DFT results

Calculations on W4SeS2Te5 [Cm] with HSE06 yield a calculated band gap of 1.2 eV. Calculations on a 2D sheet of HfZrVS6 [R3] (1 monolayer) with r2SCAN+D3(BJ) yield a calculated band gap of 0.0 eV. With HSE06, we obtain for a 2D sheet of SiTe [R-3m] (1 monolayer) a calculated band gap of 0.0 eV. Experimentally, bulk SiTe (amorphous) has an optical gap of 1.24 eV (mobility edge to mobility edge transition, pump-probe reflectivity). With HSE06, we obtain for HfNiGa [P-62m] a calculated band gap of 0.0 eV. With r2SCAN, we obtain for the Rb2MoO2S2(001) surface [C2/c] (slab thickness = 12.7 Å) a calculated band gap of 2.6 eV. With HSE06, we obtain for the Ga5N2PAs2(11-20) surface [R3m] (slab thickness = 7.3 Å) a calculated band gap of 1.7 eV. Calculations on AgCd2GaSe4 [Cm] with r2SCAN+D4 (remark: doubtful: the gap is so narrow that the bands may be crossed or inverted) yield a calculated band gap of 0.1 eV. In experiments on AgCd2GaSe4 (phase not stated), the band gap is 1.7 eV (293 K, approximate value). With optB88-vdW, we obtain for the (100) surface of YZnSn2 [P4/nmm] (8.6 Å film) a calculated band gap of 0.0 eV. Calculations on the V3Ag2(110) surface [I4/mmm] (slab thickness = 4.2 Å) with HSE06 yield a calculated band gap of 0.0 eV. With mTASK, we obtain for K3Na3AsP2H3 [R3] a calculated band gap of 4.0 eV. Calculations on the RbAuBr4(001) surface [P2_1/c] (slab thickness = 17.5 Å) with sX-LDA yield a calculated band gap of 1.9 eV. With PBEsol, we obtain for PdNi4 [I4/m] a calculated band gap of 0.0 eV. Calculations on Ca2BiF [P2_1/c] with GW (G0W0 from r2SCAN) yield a calculated band gap of 1.8 eV. With M06-SX, we obtain for ZnSnP2 [Fdd2] a calculated band gap of 1.9 eV. Experimentally, ZnSnP2 (chalcopyrite, I-42d) has a band gap of 1.45 eV. Calculations on the (110) surface of AmP [Fm-3m] (11.9 Å film) with HSE06 yield a calculated band gap of 0.0 eV. With PBEsol, we obtain for the TaRh2(001) surface [Cmcm] (slab thickness = 5.8 Å) a calculated band gap of 0.0 eV. With HSE06, we obtain for the (10-10) surface of Zn3S2Te [P63mc] (3.4 Å film) a calculated band gap of 2.0 eV. Calculations on BaFeCoP2 [I-4m2] with PBEsol+DMFT yield a calculated band gap of 0.0 eV. Calculations on the anti-PbCl2-type Rb2Te(010) surface (slab thickness = 5.5 Å) with HSE06 yield a calculated band gap of 2.0 eV. As measured, bulk Rb2Te (phase not stated) has a band gap of 3.3 eV. Calculations on VGe [P2_13] with WC yield a calculated band gap of 0.0 eV. With LDA, we obtain for AlBSb2 [I-42d] a calculated band gap of 0.3 eV. Calculations on the CdHg4Se4Te(100) surface [I-4m2] (slab thickness = 4.4 Å) with PBEsol yield a calculated band gap of 1.0 eV. Calculations on the ScHfCoZn(110) surface [P4mm] (slab thickness = 9.0 Å) with PBEsol yield a calculated band gap of 0.0 eV. Calculations on the (010) surface of Na2CN2 [C2/m] (19.8 Å film) with HSE06 yield a calculated band gap of 3.9 eV.